hexagonal Co in P63/mmc, hexagonal, (0001) cleavage through a layer of substitutional Zn on Co sites, 4.78 Zn per nm² or 1 per 4 primitive cells of the plane, neutral cell, cut between atomic planes 1.98 Å apart by PBEsol → energy per unit area to pull the two half-crystals rigidly apart by 2.2 Å 4.315 J/m^2, ideal work of separation (rigid, fully separated) 4.638 J/m^2
Al in Fm-3m, cleavage through a sheet of Li on Al sites in the (111) plane, 3.63 Li per nm² or 1 per 4 primitive cells of the plane, neutral cell, cut between atomic planes 2.30 Å apart by r2SCAN → energy per unit area to pull the two half-crystals rigidly apart by 2.2 Å 1.575 J/m^2, ideal work of separation (rigid, fully separated) 1.760 J/m^2
cubic TiN in Fm-3m, cubic, brittle cleavage parallel to the (211) crystallographic plane, cut between atomic planes 0.86 Å apart, with Ti and N outermost on both sides by r2SCAN (remark: r2SCAN probably overstates the clean faces' magnetism) → energy per unit area to pull the two half-crystals rigidly apart by 1.4 Å 5.787 J/m^2, energy per unit area to pull the two half-crystals rigidly apart by 1.9 Å 6.857 J/m^2, energy per unit area to pull the two half-crystals rigidly apart by 2.6 Å 7.526 J/m^2, energy per unit area to pull the two half-crystals rigidly apart by 3.6 Å 7.877 J/m^2, ideal work of separation (rigid, fully separated) 8.022 J/m^2
tetragonal MoSi2 in I4/mmm, tetragonal, brittle cleavage parallel to the (101) crystallographic plane, C11b structure, cut between atomic planes 0.98 Å apart, with Si outermost on both sides by r2SCAN → energy per unit area to pull the two half-crystals rigidly apart by 0.15 Å 0.168 J/m^2, energy per unit area to pull the two half-crystals rigidly apart by 0.3 Å 0.581 J/m^2, energy per unit area to pull the two half-crystals rigidly apart by 0.45 Å 1.125 J/m^2, energy per unit area to pull the two half-crystals rigidly apart by 0.56 Å 1.553 J/m^2, energy per unit area to pull the two half-crystals rigidly apart by 0.6 Å 1.710 J/m^2, energy per unit area to pull the two half-crystals rigidly apart by 0.8 Å 2.468 J/m^2
Ru in Fm-3m, cleavage on the (111) plane, cut between atomic planes 2.19 Å apart by r2SCAN → energy per unit area to pull the two half-crystals rigidly apart by 1.05 Å 3.246 J/m^2, energy per unit area to pull the two half-crystals rigidly apart by 1.4 Å 4.041 J/m^2, energy per unit area to pull the two half-crystals rigidly apart by 1.9 Å 4.720 J/m^2, energy per unit area to pull the two half-crystals rigidly apart by 2.6 Å 5.132 J/m^2, energy per unit area to pull the two half-crystals rigidly apart by 3.6 Å 5.306 J/m^2, ideal work of separation (rigid, fully separated) 5.354 J/m^2
TaN in P-6m2, cleavage on the (0001) plane, WC-type structure, cut between atomic planes 1.44 Å apart, with Ta outermost on one side and N on the other by r2SCAN (remark: r2SCAN probably overstates the clean faces' magnetism) → energy per unit area to pull the two half-crystals rigidly apart by 0.15 Å 0.394 J/m^2, energy per unit area to pull the two half-crystals rigidly apart by 0.3 Å 1.372 J/m^2, energy per unit area to pull the two half-crystals rigidly apart by 0.45 Å 2.664 J/m^2, energy per unit area to pull the two half-crystals rigidly apart by 0.56 Å 3.688 J/m^2, energy per unit area to pull the two half-crystals rigidly apart by 0.6 Å 4.063 J/m^2, energy per unit area to pull the two half-crystals rigidly apart by 0.8 Å 5.850 J/m^2
cubic RuAl in Pm-3m, cubic, brittle cleavage parallel to the (110) crystallographic plane, cut between atomic planes 2.11 Å apart, with Ru and Al outermost on both sides by r2SCAN (remark: r2SCAN probably overstates the clean faces' magnetism) → energy per unit area to pull the two half-crystals rigidly apart by 0.15 Å 0.156 J/m^2, energy per unit area to pull the two half-crystals rigidly apart by 0.3 Å 0.533 J/m^2, energy per unit area to pull the two half-crystals rigidly apart by 0.45 Å 1.023 J/m^2, energy per unit area to pull the two half-crystals rigidly apart by 0.55 Å 1.374 J/m^2, energy per unit area to pull the two half-crystals rigidly apart by 0.6 Å 1.550 J/m^2, energy per unit area to pull the two half-crystals rigidly apart by 0.8 Å 2.212 J/m^2
hexagonal WC in P-6m2, hexagonal, brittle cleavage parallel to the (0001) crystallographic plane, WC-type structure, cut between atomic planes 1.42 Å apart, with C outermost on one side and W on the other by r2SCAN → energy per unit area to pull the two half-crystals rigidly apart by 1.05 Å 8.159 J/m^2, energy per unit area to pull the two half-crystals rigidly apart by 1.4 Å 10.068 J/m^2, energy per unit area to pull the two half-crystals rigidly apart by 1.9 Å 11.436 J/m^2, energy per unit area to pull the two half-crystals rigidly apart by 2.6 Å 12.111 J/m^2, energy per unit area to pull the two half-crystals rigidly apart by 3.6 Å 12.334 J/m^2, ideal work of separation (rigid, fully separated) 12.404 J/m^2
cubic CoAl in Pm-3m, cubic, brittle cleavage parallel to the (111) crystallographic plane, cut between atomic planes 0.81 Å apart, with Al outermost on one side and Co on the other by r2SCAN (remark: r2SCAN probably overstates the clean faces' magnetism) → energy per unit area to pull the two half-crystals rigidly apart by 1.4 Å 3.818 J/m^2, energy per unit area to pull the two half-crystals rigidly apart by 1.9 Å 4.638 J/m^2, energy per unit area to pull the two half-crystals rigidly apart by 2.6 Å 5.263 J/m^2, energy per unit area to pull the two half-crystals rigidly apart by 3.6 Å 5.615 J/m^2, ideal work of separation (rigid, fully separated) 5.757 J/m^2
orthorhombic TiSi2 in Fddd, orthorhombic, brittle cleavage parallel to the (101) crystallographic plane, C54 structure, axes b < a < c, cut between atomic planes 1.03 Å apart, with Si outermost on both sides by r2SCAN → energy per unit area to pull the two half-crystals rigidly apart by 0.15 Å 0.122 J/m^2, energy per unit area to pull the two half-crystals rigidly apart by 0.3 Å 0.429 J/m^2, energy per unit area to pull the two half-crystals rigidly apart by 0.45 Å 0.846 J/m^2, energy per unit area to pull the two half-crystals rigidly apart by 0.6 Å 1.314 J/m^2, energy per unit area to pull the two half-crystals rigidly apart by 0.8 Å 1.942 J/m^2, energy per unit area to pull the two half-crystals rigidly apart by 1.05 Å 2.643 J/m^2
cubic Si in Fd-3m, cubic, (111) cleavage through a layer of substitutional In on Si sites, 1.95 In per nm² or 1 per 4 primitive cells of the plane, neutral cell, cut between atomic planes 2.36 Å apart by r2SCAN → energy per unit area to pull the two half-crystals rigidly apart by 0.25 Å 0.234 J/m^2, energy per unit area to pull the two half-crystals rigidly apart by 0.45 Å 0.603 J/m^2, energy per unit area to pull the two half-crystals rigidly apart by 0.6 Å 0.912 J/m^2, energy per unit area to pull the two half-crystals rigidly apart by 0.65 Å 1.016 J/m^2, energy per unit area to pull the two half-crystals rigidly apart by 0.9 Å 1.518 J/m^2, energy per unit area to pull the two half-crystals rigidly apart by 1.4 Å 2.345 J/m^2
cubic Cu in Fm-3m, cubic, (111) cleavage through a layer of substitutional La on Cu sites, 4.52 La per nm² or 1 per 4 primitive cells of the plane, neutral cell, cut between atomic planes 2.06 Å apart by r2SCAN (remark: the guests by themselves already part the crystal) → energy per unit area to pull the two half-crystals rigidly apart by 0.25 Å 0.061 J/m^2, energy per unit area to pull the two half-crystals rigidly apart by 0.45 Å 0.172 J/m^2, energy per unit area to pull the two half-crystals rigidly apart by 0.65 Å 0.311 J/m^2, energy per unit area to pull the two half-crystals rigidly apart by 0.79 Å 0.413 J/m^2, energy per unit area to pull the two half-crystals rigidly apart by 0.9 Å 0.494 J/m^2, energy per unit area to pull the two half-crystals rigidly apart by 1.4 Å 0.832 J/m^2
tetragonal Pt2Si in I4/mmm, tetragonal, brittle cleavage parallel to the (100) crystallographic plane, cut between atomic planes 1.97 Å apart, with Pt and Si outermost on both sides by r2SCAN → energy per unit area to pull the two half-crystals rigidly apart by 1.4 Å 2.846 J/m^2, energy per unit area to pull the two half-crystals rigidly apart by 1.9 Å 3.228 J/m^2, energy per unit area to pull the two half-crystals rigidly apart by 2.6 Å 3.460 J/m^2, energy per unit area to pull the two half-crystals rigidly apart by 3.6 Å 3.565 J/m^2, ideal work of separation (rigid, fully separated) 3.596 J/m^2
cubic LiF in Fm-3m, cubic, brittle cleavage parallel to the (110) crystallographic plane, cut between atomic planes 1.41 Å apart, with Li and F outermost on both sides by r2SCAN → energy per unit area to pull the two half-crystals rigidly apart by 1.05 Å 1.276 J/m^2, energy per unit area to pull the two half-crystals rigidly apart by 1.4 Å 1.590 J/m^2, energy per unit area to pull the two half-crystals rigidly apart by 1.9 Å 1.855 J/m^2, energy per unit area to pull the two half-crystals rigidly apart by 2.6 Å 2.018 J/m^2, energy per unit area to pull the two half-crystals rigidly apart by 3.6 Å 2.084 J/m^2, ideal work of separation (rigid, fully separated) 2.103 J/m^2
cubic ZrN in Fm-3m, cubic, brittle cleavage parallel to the (100) crystallographic plane, cut between atomic planes 2.29 Å apart, with Zr and N outermost on both sides by r2SCAN → energy per unit area to pull the two half-crystals rigidly apart by 0.15 Å 0.164 J/m^2, energy per unit area to pull the two half-crystals rigidly apart by 0.3 Å 0.529 J/m^2, energy per unit area to pull the two half-crystals rigidly apart by 0.45 Å 0.964 J/m^2, energy per unit area to pull the two half-crystals rigidly apart by 0.6 Å 1.394 J/m^2, energy per unit area to pull the two half-crystals rigidly apart by 0.8 Å 1.904 J/m^2, energy per unit area to pull the two half-crystals rigidly apart by 1.05 Å 2.419 J/m^2
NbC in Fm-3m, cleavage on the (211) plane, a cut that shares one atomic plane's atoms between the two sides, with C outermost on one side and Nb on the other by r2SCAN (remark: r2SCAN probably overstates the clean faces' magnetism; this cut was chosen for its relaxed work, and a flat one may break fewer bonds) → energy per unit area to pull the two half-crystals rigidly apart by 0.15 Å 0.213 J/m^2, energy per unit area to pull the two half-crystals rigidly apart by 0.3 Å 0.744 J/m^2, energy per unit area to pull the two half-crystals rigidly apart by 0.45 Å 1.455 J/m^2, energy per unit area to pull the two half-crystals rigidly apart by 0.6 Å 2.245 J/m^2, energy per unit area to pull the two half-crystals rigidly apart by 0.8 Å 3.303 J/m^2, energy per unit area to pull the two half-crystals rigidly apart by 1.05 Å 4.501 J/m^2